r2SCAN meta-GGA gives diffusion of interstitial tantalum in alpha-gallium nitride (path: the lowest for long-range travel within one plane, charge +2) (remark: a rival form or path lies close; the supercell may bias an open shell's anisotropy; a doubtful electronic state; it may have changed its form; not checked against measurements) a migration barrier at -2% biaxial strain in the (001) plane of 1.500 eV.